Q: What does SOGGA give for the (100) face of HfPtPdCu (space group I-4m2) (5.9 Å film)?
A: The D(E) averaged from about 0.2 eV below to about 0.2 eV above E_F is 0.860 states/eV per atom.